First-principles data

With rev-vdW-DF2//r2SCAN+rVV10, we obtain for the reaction O-SiMe2Cl* + H2O → O-SiMe2(OH)* + HCl (co-reactant's ligand exchange; following O-H* + SiMe2Cl2 → O-SiMe2Cl* + HCl; the grafted Si is bonded to one O of the surface) on α-cristobalite SiO2(101) with 4.9 single silanols per nm² (1.63 nm² cell) (remark: r2SCAN+rVV10 missed its lab check on barriers; a higher saddle may lie on the way) an activation barrier (from the adsorbed state) of 1.02 eV, a transition-state energy (relative to the separated reactants) of 0.31 eV and a reverse barrier (from the adsorbed products) of 0.94 eV.

Calculations on the etch step (*Ge)(*GeH)2GeCl + HF(g) → (*Ge)(*GeH)GeClF + *GeH2 (HF breaking the Ge-Ge chain bond) on Ge(110), with one H on each top Ge atom (1.36 nm² cell) with RPBE//r2SCAN+rVV10 (remark: r2SCAN+rVV10 missed its lab check on barriers) yield an activation barrier (from the adsorbed state) of 2.49 eV, a transition-state energy (relative to the separated reactants) of 2.36 eV and a reverse barrier of 0.92 eV.

With rev-vdW-DF2//r2SCAN+rVV10, we obtain for the reaction PH2C(CH3)3(g) → PHC(CH3)3* + H* (dissociative adsorption) at facing atoms of two dimer rows (bare Si and bare Si) on clean silicon (001) surface with a 2×1 reconstruction (slab model with a 2.36 nm² lateral cell) (remark: r2SCAN+rVV10 missed its lab check on barriers; a state with two lone dangling bonds may have a lower, spin-polarized form) an activation barrier (from the adsorbed state) of 0.46 eV, a transition-state energy (relative to the separated reactants) of -1.16 eV and a reverse barrier of 0.68 eV.

Calculations on the etch step (*N)2TiF2 + HF(g) + H2O(g) → (*N)TiF3 + *NH + H2O(g) (HF breaking the Ti-N back bond, with H2O as the proton's relay; once the site has reacted with 1 HF; Ti in place of the reacting Si atom; the site also has a dative bond to *NH2) on NH2/NH-terminated β-Si3N4(0001) (6.0 and 6.0 nm⁻², respectively) (periodic surface cell, 1.50 nm² in area) with RPBE//r2SCAN+rVV10 (remark: r2SCAN+rVV10 missed its lab check on barriers) yield an activation barrier (from the adsorbed state) of 1.14 eV, a transition-state energy (relative to the separated reactants) of 0.53 eV and a reverse barrier (from an intermediate) of 0.97 eV.